First-principles data

## CuAu-type InGaP<sub>2</sub>, Mg<sub>In</sub>, 1 out of 8
PET-OMat-S (machine-learned potential) results
ΔE<sub>sub</sub>: -0.22 eV

## MoSi<sub>4</sub>C<sub>5</sub> [P3m1, trigonal], B<sub>Si</sub> (site 4 of 4), 1 out of 16
DFT (r2SCAN) results
D(E) averaged from about 0.4 eV below to about 0.4 eV above E<sub>F</sub>: 0.180 states/eV per atom

## PtSnMoSe<sub>6</sub> [R3, rhombohedral]
r²SCAN+rVV10 results
remark: doubtful: it includes the strain energy of another functional's geometry
heat of formation: -0.38 eV per atom

## ZrSnSe<sub>4</sub> [P2/m, monoclinic], 2D sheet, 2 ML
DFT (LDA) results
vacuum work function: 6.16 eV

## ferroelectric LiTaO<sub>3</sub>(11-20) slab, film 10.3 angstroms in thickness
rVV10 results
E<sub>vac</sub> − E<sub>VBM</sub>: 6.91 eV

## PtGe2 [Pnnm], (010) surface, 15.5 Å film
DFT (PBEsol) results
average distance from each atom to its closest neighbor: 2.480 Å
distance between the top and bottom atomic planes of the slab: 13.87 Å
separation of the closest pair of atoms: 2.442 Å

## Na<sub>2</sub>ReIBr<sub>5</sub>, 2D sheet
hybrid DFT (HSE06) results
magnetic moment: 0.33 μ_B/atom

## ZrOs [Pm-3m]
DFT (PBE) results
heat of formation: -0.55 eV per atom

## BiSbI<sub>6</sub> [P312, trigonal]
PBE+D3(BJ) results
c<sub>13</sub>: 4.67 GPa
c<sub>33</sub>: 17.05 GPa
c<sub>44</sub>: 4.23 GPa

## Sr<sub>2</sub>TiHfO<sub>6</sub> [I4/m, tetragonal]
RPBE results
remark: doubtful
average electron effective mass: 0.84 m₀

## Na<sub>2</sub>Ag<sub>2</sub>Sb<sub>4</sub>Se<sub>7</sub>S [Cm, monoclinic]
hybrid DFT (HSE06) results
remark: doubtful: it includes the strain energy of another functional's geometry
formation energy referenced to the R3m phases of Ag<sub>4</sub>Sb<sub>4</sub>Se<sub>7</sub>S and Na<sub>4</sub>Sb<sub>4</sub>Se<sub>7</sub>S: 0.768 meV per atom

## Ca<sub>3</sub>NSb [Pm-3m, cubic]
DFT (PBE) results
unit-cell parameter a: 4.874 Å
calculated density: 3.672 g/cm3
average distance from each atom to its closest neighbor: 2.639 Å
mean interatomic distance between calcium and its 2 nearest neighbouring atoms: 2.437 Å
experiment: a = 4.854 Å (cubic antiperovskite)

## InAlAsSb(11-20) slab [P3m1, trigonal], film 13.0 angstroms in thickness
hybrid DFT (HSE06) results
calculated electronic band gap: 1.44 eV

## Ga<sub>2</sub>AsI [Cm, monoclinic], 2D sheet, 1 layer thick
rVV10 results
electron affinity χ: 4.80 eV

## MoSeTe [P6<sub>3</sub>mc, hexagonal], 2D sheet, 3 ML
rev-vdW-DF2 results
remark: doubtful
E<sub>vac</sub> − E<sub>VBM</sub>: 5.73 eV

## Bi<sub>4</sub>SSe<sub>3</sub>Te<sub>2</sub> [C2/m, monoclinic], 2D sheet, 2 ML
PBE+D3(BJ) results
average distance from each atom to its closest neighbor: 2.923 Å
thickness excluding van der Waals radii: 16.98 Å
average interlayer spacing: 9.743 Å